According to HSE06 on r²SCAN+rVV10 geometries, a polar o-phase (Pca21) HfO$_{2}$ (101) film with 4 layers of metal ions and vacuum on both sides (polar axis along c, 3 H$_{2}$O adsorbed on each surface and 1 H⁺ transferred from the positive to the negative surface per 36 Å² cell) (remark: not checked against measurements; sensitive to the arrangement of H; the k-mesh can miss a band edge) has an E$_{vac}$ − E$_{CBM}$(bulk) at the positive polar face of 1.53 eV and an E$_{vac}$ − E$_{CBM}$(bulk) at the negative polar face of 0.28 eV.

At the r²SCAN+rVV10 level, a substrate-free ZrO$_{2}$ film 6 cation layers thick, cut parallel to the (100) plane of the non-polar Pbcn crystal (indexed with a = 5.0 Å, b = 5.6 Å, c = 5.2 Å, no adsorbates) (remark: not checked against measurements; the Pbcn crystal isn't quite a minimum; it may have no barrier to the lower form; only metastable; the k-mesh can miss a band edge) shows an electron affinity E$_{ea}$ of the termination with the higher vacuum energy, using the bulk conduction band edge of 3.11 eV and a bulk-referenced electron affinity (lower-vacuum-level side) of 3.09 eV.

At the HSE06 on r²SCAN+rVV10 geometries level, a polar o-phase (Pca21) Hf$_{0.5}$Zr$_{0.5}$O$_{2}$ (101) film with 8 layers of metal ions and vacuum on both sides (polar axis c, Hf and Zr in alternate planes, with 1 × (O²⁻ added on the positive face and O²⁻ taken off on the negative face) per 37 Å² cell) (remark: not checked against measurements; it may have no barrier to the lower form; only metastable; the k-mesh can miss a band edge) shows an E$_{vac}$ − E$_{CBM}$(bulk) at the positive polar face of 2.67 eV and an E$_{vac}$ − E$_{CBM}$(bulk) at the negative polar face of 0.01 eV.

At the r²SCAN+rVV10 level, a free-standing (101) film of 6 cation layers cut from rutile (P42/mnm) TiO2 (2×1 cell, with 7 H2O taken up on each face per 50 Å² cell) (remark: not checked against measurements; some molecules are loosely bound and turn easily; sensitive to the arrangement of H; the k-mesh can miss a band edge) shows an electron affinity E$_{ea}$ of the termination with the higher vacuum energy, using the bulk conduction band edge of 4.66 eV and a bulk-referenced electron affinity (lower-vacuum-level side) of 4.54 eV.

According to one-shot HSE06 on r²SCAN+rVV10 orbitals and geometries, a free-standing rutile (P42/mnm) SnO$_{2}$(001) slab with 8 cation layers (nothing adsorbed on either face) (remark: not checked against measurements; a one-shot gap may be too wide; the k-mesh can miss a band edge) has an electron affinity from the bulk CBM, averaged over both surfaces of 4.69 eV.